Simulation summary

PtNi₂, (010) film, about 11 Å thick, with cobalt in place of the outermost nickel
functional: LDA
density of states within about 0.2 eV of the Fermi level: 1.593 states/eV per atom
spin polarisation near the Fermi level: -61.52 %
largest spin moment on one atom: 1.887 μB